Computed values

According to LDA, TiNbTe (P4/nmm) has a theoretical bandgap energy of 0.00 eV. According to HSE06, CuZnHgBSe4 (I-4) (-1% uniaxial strain along [100]) has a theoretical bandgap energy of 1.33 eV.